Simulation summary

monoclinic HfO2, substitutional boron impurity at the hafnium site, charge +3, B relaxed off the site, like an interstitial beside a vacancy
functional: DFT-HSE06
B–O distance (4th nearest O among the neighbors of B and of its original site): 1.95 Å
stretching constant k(B–O) for the 4th nearest O among atoms neighboring B or its starting site: -3.3 eV/Å²
B–O distance (5th nearest O among the neighbors of B and of its original site): 2.70 Å
stretching constant k(B–O) for the 5th nearest O among atoms neighboring B or its starting site: 0.0 eV/Å²
B–O distance (6th nearest O among the neighbors of B and of its original site): 2.81 Å
stretching constant k(B–O) for the 6th nearest O among atoms neighboring B or its starting site: -0.4 eV/Å²